Calculated properties

Compound, Symmetry, Functional, EFM − E_min (minimum over collinear and non-collinear orders) [meV per magnetic atom]
Cu2Fe5S8, "P1, no. 1", r²SCAN, 418
Mn2Fe6O11, P1, r2SCAN+rVV10, 248
cesium manganese iodide, "P6_3/mmc, no. 194", r2SCAN+U+rVV10, 23